Computed values

Formula  Theory  Remark  Thermochemical threshold energy at 0 K [eV]
the gas-phase dissociative ionization e⁻ + Cu(NHMe) → Cu + NHMe⁺ (rearranged) + 2 e⁻  r2SCAN-D4//ωB97X-D3(BJ)  not checked against measurements  8.37